| crystal | case | method | result |
|---|---|---|---|
| Pca2₁ Hf0.5Zr0.5O2 with 6.25% Gd on cation sites, compensated by vacancies on 1.56% of O sites | in-plane lattice fixed to the polar phase's (111) plane at +1% biaxial strain, most stable orientation of this phase, one Hf15Zr15Gd2O63 special quasirandom structure | r2SCAN+rVV10 | Bader charge of Gd (average) 2.20 e; Bader charge of Hf (average) 2.73 e; Bader charge of Zr (average) 2.69 e; Bader charge of O (average) -1.36 e |
| Pca2₁ ZrO2 with 6.25% Gd on cation sites, compensated by vacancies on 1.56% of O sites | in-plane lattice fixed to the polar phase's (001) plane at -3% biaxial strain, most stable orientation of this phase, one Zr30Gd2O63 special quasirandom structure | r2SCAN+rVV10 | Bader charge of Gd (average) 2.20 e; Bader charge of Zr (average) 2.68 e; Bader charge of O (average) -1.35 e |